A7 elemental antimony, pressurized to 6 GPa by LAK (remark: doubtful: the k-mesh, or the interpolation on it, may be too coarse) -> density of states within about 0.2 eV of the Fermi energy 0.143 states/eV per atom, free-carrier plasma energy averaged over all directions 3.868 eV, intraband plasma energy for polarisation parallel to the basal plane 4.304 eV, unscreened plasma frequency along c 2.797 eV, orientation-averaged ρλ product 35.29 10⁻¹⁶ Ω m², product of resistivity and electron mean free path in the ab plane 29.33 10⁻¹⁶ Ω m²
MoZrTaSe6, sheet by DFT-LDA (remark: doubtful) -> density of states within about 0.2 eV of the Fermi energy 0.612 states/eV per atom
WCrO6 (space group P4/mmm), at 12 GPa by GGA-PBE -> density of states within about 0.2 eV of the Fermi energy 0.384 states/eV per atom
Nb1 Ru6 Ta1 (space group P4/mmm), under +1.2% shear between [001] and [110] by GGA-PBEsol -> density of states within about 0.2 eV of the Fermi energy 1.136 states/eV per atom, strain energy Es 1.238 meV/atom, σ_shear 2.288 GPa
indium(II) telluride (InTe) (space group Fm-3m), pressurized to 1.5 GPa by GGA-PBE -> density of states within about 0.2 eV of the Fermi energy 0.481 states/eV per atom
ThFe2 (space group Fd-3m), no spin by GGA-PBEsol -> density of states within about 0.2 eV of the Fermi energy 1.898 states/eV per atom, ΔE relative to the FM-initialized calculation 110.5 meV per Fe atom
Fe7 Ru1 (space group P-6m2), pressurized to 4 GPa by GGA-PBEsol (remark: doubtful) -> density of states within about 0.2 eV of the Fermi energy 1.090 states/eV per atom
Ge6 Nb1 Ta2 (space group C222), +3% (010) biaxial strain by GGA-PBEsol -> density of states within about 0.2 eV of the Fermi energy 0.408 states/eV per atom, strain energy Es 32.10 meV/atom, average in-plane stress (tensile positive) 10.45 GPa
Al1 Ta1 Ti2 W4 (space group P4/mmm) by GGA-PBEsol -> density of states within about 0.2 eV of the Fermi energy 1.178 states/eV per atom
Hf1 N3 Nb1 Zr1 (space group Imm2) by GGA-PBEsol -> density of states within about 0.2 eV of the Fermi energy 0.323 states/eV per atom
niobium(IV) selenide (NbSe2), two-dimensional structure, isotropic in-plane strain of +0.5% by r²SCAN -> density of states within about 0.2 eV of the Fermi energy 0.950 states/eV per atom, strain energy Es 0.643 meV/atom, mean in-plane 2D stress (positive = tensile) 0.634 N/m
hexagonal nickel monoselenide, pressurized to 2.5 GPa by SCAN -> density of states within about 0.2 eV of the Fermi energy 0.609 states/eV per atom, average Fermi velocity 4.268 10⁵ m/s
Ti4Si3Ge (space group P2/m) by GGA-PBE -> density of states within about 0.2 eV of the Fermi energy 0.544 states/eV per atom
C2 Ge2 Hf1 Si3 (space group P3m1), pressurized to 6 GPa by rSCAN -> density of states within about 0.2 eV of the Fermi energy 0.396 states/eV per atom
L12 Pt3Sn by MS2 -> density of states within about 0.2 eV of the Fermi energy 0.301 states/eV per atom, average Fermi velocity 3.219 10⁵ m/s
Ga2 Nb3 (space group P4/mbm) by r²SCAN -> density of states within about 0.2 eV of the Fermi energy 0.368 states/eV per atom
Ge1 Si1 W1 (space group Cm) by GGA-PBE -> density of states within about 0.2 eV of the Fermi energy 0.183 states/eV per atom
Mn2FeCo (space group Pmm2) by GGA-PBE (remark: doubtful) -> density of states within about 0.2 eV of the Fermi energy 1.176 states/eV per atom, average Fermi velocity 2.697 10⁵ m/s
C3 Ge1 Sn4 (space group P3m1), uniaxial strain ∥ [1-100]: +1% by DFT-LDA -> density of states within about 0.2 eV of the Fermi energy 0.208 states/eV per atom
Ag1 Au2 Sb2 (space group I4/mmm) by GGA-PBEsol -> density of states within about 0.2 eV of the Fermi energy 0.478 states/eV per atom
CaCu5 (space group P6/mmm) by DFT-LDA -> density of states within about 0.2 eV of the Fermi energy 0.433 states/eV per atom
Nb1 O4 W1 (space group Cmmm), +4.5% (001) biaxial strain, out-of-plane dimension fixed by GGA-PBEsol -> density of states within about 0.2 eV of the Fermi energy 0.513 states/eV per atom, strain energy Es 86.71 meV/atom, average in-plane stress (tensile positive) 24.32 GPa
Bi1 Br2 Cr1 S2 (space group Pmm2), uniaxial strain ∥ [010]: +2.4% by rev-vdW-DF2 -> density of states within about 0.2 eV of the Fermi energy 0.258 states/eV per atom, spin polarization P close to the Fermi level 99.63 %, maximum local spin moment 3.005 Bohr magnetons, strain energy Es 2.772 meV/atom, applied uniaxial stress (σ > 0 for tension) 1.530 GPa
Hg1 Li3 (space group Pm-3m), in the unit cell of Ag3Hg by r2SCAN+rVV10 -> density of states within about 0.2 eV of the Fermi energy 0.353 states/eV per atom, average Fermi velocity 8.700 10⁵ m/s